Calculated properties

| Formula | Space group | System | Functional | Voronoi spin population of the atom [electrons] |
|---|---|---|---|---|
| monoclinic HfO2 | P2_1/c | aluminum-for-hafnium substitution paired with a tungsten-for-hafnium substitution, charge -1, spin 1, about C1 symmetry, nucleus: Hf with 7 O at 2.04 to 2.25 Å, 3.45 Å from the atom with the most spin | r²SCAN on HSE06 geometries | 0.007 |